First-principles data

Formula; Space group; Theory; Result
monoclinic Au1 Ge1 O8 P2; #12; r²SCAN; sizes of spin moments (with spin-orbit coupling, Au) 0.40 μB
hexagonal Gd1 Pd1 Tl1; #189; r²SCAN; "sizes of spin moments (with spin-orbit coupling, Gd) 7.10 μB; net spin moment (with spin-orbit coupling) 7.35 μB per formula unit"